Calculated properties

[r2SCAN+D4] BaSr2Ag6 (P6/mmm), neutral Ag interstitial, 27-atom cell, from the pure elements (remark: doubtful: it includes the strain energy of another functional's geometry): formation energy E_f = 0.6 eV
[PBEsol+DMFT] Fe2MnSnN (P4/mmm) (remark: doubtful: the result may owe much to the strain of another method's geometry): largest screened d-shell local moment in the paramagnetic phase = 1.811 μB, highest instantaneous on-site magnetic moment of the d electrons = 2.567 μB
[vdW-DF3-opt2] Ti3TaGa2C2 (P3m1), point defect N_C (next to 6 Ti), 1 out of 8 (remark: doubtful: it includes the strain energy of another functional's geometry): energy of substitution = -2.2 eV
[r²SCAN] Mg2Zr4CN (P-3m1), neutral point defect Mg_i, 32-atom host supercell: DOS within ~0.4 eV of E_F = 0.557 states/eV per atom